Computed values

## α-cristobalite SiO2(101) with 4.9 single silanols per nm², reaction O-H* + SiH3(NMe2) → O-SiH3* + HNMe2 (first ligand exchange), 1.63 nm² cell
RPBE//r2SCAN+rVV10 results
remark: not checked against measurements
energy change on reactant adsorption (adsorbed minus separated): -0.15 eV
reaction energy with reactants and products at infinite separation: -0.56 eV
reaction energy from separated reactants to separated products at the most favorable site found: -0.52 eV
reaction energy ΔE_r before product desorption, referenced to the separated reactants: -0.41 eV
desorption energy E_des of the gaseous product: -0.14 eV

## H-covered Si(110) surface, apart from the reacting sites, reaction SiHCl3(g) → SiCl3* + H* (dissociative adsorption) at two bonded surface atoms (bare Si and bare Si), 1.25 nm² surface cell
HSE06-D3(BJ)//r2SCAN+rVV10 with a ωB97M-V cluster correction results
remark: not checked against measurements
energy of adsorption before reaction, with negative values for bound states: -0.48 eV
overall reaction energy, from the separated reactants to the product: -2.34 eV

## Si(001)-(2×1):H with one Ge atom immediately below the reaction site, which is itself not part of the H coverage, reaction Ge2H6(g) → GeH3* + GeH3* (dissociative adsorption) at the two atoms of one dimer (bare Si and bare Si), 2.36 nm² surface cell
ωB97M-V//r2SCAN+rVV10 results
remark: not checked against measurements
energy of adsorption before reaction, with negative values for bound states: -0.61 eV
overall reaction energy, from the separated reactants to the product: -2.80 eV